Calculated properties

| compound | space group | system | functional | result |
|---|---|---|---|---|
| HfS4V | P2/m | ultrathin sheet, thickness 1 layer | PBE | electron work function 5.95 eV |
| PbSr | Cmcm | (010) surface plane, film thickness 6.1 Å | PBEsol | mean nearest-neighbor separation 3.291 Å; slab thickness between the outermost nuclei 3.096 Å; minimum interatomic distance 3.132 Å |